{"compound": "TaNi7", "space_group": "P-6m2, no. 187", "method": "MACE-MPA-0 (machine-learned potential)", "ΔEf [eV/atom]": -0.13}
{"compound": "LaAg2AlPb", "space_group": "I4mm, no. 107", "system": "I4mm ordering, 50% unlike pairs", "method": "DFT (PBEsol)", "ΔEf [eV/atom]": -0.33}
{"compound": "AlInS2", "space_group": "R-3m, no. 166", "method": "DFT (PBEsol)", "ΔEf [eV/atom]": -0.78}
{"compound": "Cu3In4", "space_group": "C2/m", "method": "DFT-LDA", "remark": "doubtful: it includes the strain energy of another functional's geometry", "ΔEf [eV/atom]": 0.07}
{"compound": "NbMo3Se7Te", "space_group": "P3m1, no. 156", "method": "HSE06+D3(BJ)", "remark": "doubtful: it includes the strain energy of another functional's geometry", "ΔEf [eV/atom]": -0.72}
{"compound": "Mg2YPO6", "space_group": "R3, no. 146", "method": "rSCAN", "ΔEf [eV/atom]": -2.90}
{"compound": "TaCo6Ti5", "space_group": "Cmmm, no. 65", "method": "DFT (PBEsol)", "ΔEf [eV/atom]": -0.36}
{"compound": "Ti2CoAu", "space_group": "P4/mmm, no. 123", "method": "r2SCAN+rVV10", "ΔEf [eV/atom]": -0.37}